First-principles data

compound & symmetry & theory & result \\
\hline
Cs6Se2ICl & P-6m2 & LDA & atomic volume 48.4 Å³/atom \\
trigonal S (sulfur) & P3_221, trigonal & PET-OMAD-S+D3(BJ) (machine-learned potential) & E − E(R-3) 12.25 meV atom⁻¹ \\